| crystal | space group | theory | result |
|---|---|---|---|
| tetragonal Ge1 La1 Ti1 | No. 129 | DFT-r2SCAN | states at the Fermi level per eV per atom of its element (La 5d) 0.51; states at the Fermi level per eV per atom of its element (La 4f) 0.056; states at the Fermi level per eV per atom of its element (Ti 3d) 0.72; states at the Fermi level per eV per atom of its element (Ge 4s) 0.008; states at the Fermi level per eV per atom of its element (Ge 4p) 0.10 |
| cubic Mn3 Sn1 | No. 225 | DFT-r2SCAN | states at the Fermi level per eV per atom of its element (Mn 3d) 0.84; states at the Fermi level per eV per atom of its element (Sn 5s) 0.009; states at the Fermi level per eV per atom of its element (Sn 5p) 0.089 |
| cubic H6 Ru1 Yb2 | No. 225 | DFT-r2SCAN | states at the Fermi level per eV per atom of its element (Yb 5d) 0.011; states at the Fermi level per eV per atom of its element (Yb 4f) 1.41; states at the Fermi level per eV per atom of its element (Ru 4d) 0.034; states at the Fermi level per eV per atom of its element (H 1s) 0.002 |
| orthorhombic Cu5 Pt6 Si1 | No. 71 | DFT-r2SCAN | states at the Fermi level per eV per atom of its element (Pt 5d) 0.33; states at the Fermi level per eV per atom of its element (Cu 3d) 0.19; states at the Fermi level per eV per atom of its element (Si 3p) 0.22 |
| cubic Ba1 In3 Ru1 | No. 221 | DFT-r2SCAN | states at the Fermi level per eV per atom of its element (Ba 5d) 0.97; states at the Fermi level per eV per atom of its element (Ru 4d) 0.88; states at the Fermi level per eV per atom of its element (In 5s) 0.004; states at the Fermi level per eV per atom of its element (In 5p) 0.27 |
| tetragonal Mo1 Pd4 Pt4 | No. 139 | DFT-r2SCAN | states at the Fermi level per eV per atom of its element (Mo 4d) 1.03; states at the Fermi level per eV per atom of its element (Pd 4d) 0.98; states at the Fermi level per eV per atom of its element (Pt 5d) 0.95 |
| tetragonal Gd1 Ru4 Sn6 | No. 121 | DFT-r2SCAN | states at the Fermi level per eV per atom of its element (Gd 5d) 0.50; states at the Fermi level per eV per atom of its element (Gd 4f) 0.059; states at the Fermi level per eV per atom of its element (Ru 4d) 0.84; states at the Fermi level per eV per atom of its element (Sn 5s) 0.029; states at the Fermi level per eV per atom of its element (Sn 5p) 0.33 |
| cubic Ge1 Si64 | No. 215 | DFT-r2SCAN | states at the Fermi level per eV per atom of its element (Ge 4s) 0.026; states at the Fermi level per eV per atom of its element (Ge 4p) 1.58; states at the Fermi level per eV per atom of its element (Si 3p) 0.13 |
| orthorhombic Pd3 Se1 | No. 63 | DFT-r2SCAN | states at the Fermi level per eV per atom of its element (Pd 4d) 0.23; states at the Fermi level per eV per atom of its element (Se 4p) 0.22 |
| tetragonal La10 N3 Sn4 | No. 139 | DFT-r2SCAN | states at the Fermi level per eV per atom of its element (La 5d) 0.82; states at the Fermi level per eV per atom of its element (La 4f) 0.13; states at the Fermi level per eV per atom of its element (Sn 5s) 0.009; states at the Fermi level per eV per atom of its element (Sn 5p) 0.26; states at the Fermi level per eV per atom of its element (N 2p) 0.064 |
| CaPdTe | P63/mmc | DFT-r2SCAN | states at the Fermi level per eV per atom of its element (Ca 3d) 0.001; states at the Fermi level per eV per atom of its element (Pd 4d) 0.003; states at the Fermi level per eV per atom of its element (Te 5s) 0.001; states at the Fermi level per eV per atom of its element (Te 5p) 0.005 |
| Nb12PdAl3 | Pmmm | DFT-r2SCAN | states at the Fermi level per eV per atom of its element (Nb 4d) 1.33; states at the Fermi level per eV per atom of its element (Pd 4d) 0.44; states at the Fermi level per eV per atom of its element (Al 3p) 0.35 |
| monoclinic Au1 Co1 Sc4 | No. 15 | DFT-r2SCAN | states at the Fermi level per eV per atom of its element (Sc 3d) 0.88; states at the Fermi level per eV per atom of its element (Co 3d) 0.36; states at the Fermi level per eV per atom of its element (Au 5d) 0.056 |
| SrTeSe2 | Pm | r2SCAN+rVV10 | states at the Fermi level per eV per atom of its element (Sr 4d) 0.036; states at the Fermi level per eV per atom of its element (Te 5s) 0.031; states at the Fermi level per eV per atom of its element (Te 5p) 0.38; states at the Fermi level per eV per atom of its element (Se 4p) 0.14 |
| tetragonal S1 Se1 Si2 Zr2 | No. 99 | DFT-r2SCAN | states at the Fermi level per eV per atom of its element (Zr 4d) 0.19; states at the Fermi level per eV per atom of its element (Si 3p) 0.042; states at the Fermi level per eV per atom of its element (Se 4p) 0.032; states at the Fermi level per eV per atom of its element (S 3p) 0.040 |
| orthorhombic Al1 Pt1 Tm1 | No. 62 | DFT-r2SCAN | states at the Fermi level per eV per atom of its element (Tm 5d) 0.48; states at the Fermi level per eV per atom of its element (Pt 5d) 0.14; states at the Fermi level per eV per atom of its element (Al 3p) 0.37 |